Simulation summary

With r2SCAN, we obtain for a (110)-oriented La3PtCl3 surface (space group No. 214) an adsorption energy of whole CH4 in r2SCAN of -0.22 eV.
With r2SCAN, we obtain for a (010)-oriented NiFeS4 surface (space group No. 14) an adsorption energy of whole CH4 in r2SCAN of -0.09 eV.
Calculations on a (11-24)-oriented KCuTe surface (space group No. 194) with r2SCAN yield an adsorption energy of whole CH4 in r2SCAN of -0.17 eV.
With r2SCAN, we obtain for the (001) surface of La4Ga3Ge (space group Pmm2) an adsorption energy of whole CH4 in r2SCAN of -0.14 eV.
Calculations on the (110) surface of GdRh (space group Pm-3m) with r2SCAN yield an adsorption energy of whole CH4 in r2SCAN of -0.15 eV.
With r2SCAN, we obtain for a (100)-oriented PrNi5B2 surface (space group No. 123) an adsorption energy of whole CH4 in r2SCAN of -0.23 eV.
With r2SCAN, we obtain for the (10-12) surface of K6Na3AlSb4 (space group P63/mmc) an adsorption energy of whole CH4 in r2SCAN of -0.12 eV.
With r2SCAN, we obtain for a (210)-oriented Y2Au surface (space group No. 62) an adsorption energy of whole CH4 in r2SCAN of -0.28 eV.
Calculations on a (31-1)-oriented Zr4Zn2O surface (space group No. 12) with r2SCAN yield an adsorption energy of whole CH4 in r2SCAN of -0.23 eV.
With r2SCAN, we obtain for the (011) surface of ScFeAl (space group Amm2) an adsorption energy of whole CH4 in r2SCAN of -0.19 eV.
With r2SCAN, we obtain for a (10-12)-oriented YHf2N3 surface (space group No. 164) an adsorption energy of whole CH4 in r2SCAN of -0.14 eV.
Calculations on a (10-1)-oriented monoclinic Sr2SiO4 surface with r2SCAN yield an adsorption energy of whole CH4 in r2SCAN of -0.24 eV.
With r2SCAN, we obtain for a (111)-oriented Sr2Ir2O7 surface (space group No. 227) an adsorption energy of whole CH4 in r2SCAN of -0.26 eV.
Calculations on a (001)-oriented K4Nb3O10 surface (space group No. 139) with r2SCAN yield an adsorption energy of whole CH4 in r2SCAN of -0.10 eV.
Calculations on the (211) surface of SmPt3S4 (space group Pm-3n) with r2SCAN yield an adsorption energy of whole CH4 in r2SCAN of -0.31 eV.
With r2SCAN, we obtain for a (210)-oriented TiNiGe surface (space group No. 62) an adsorption energy of whole CH4 in r2SCAN of -0.21 eV.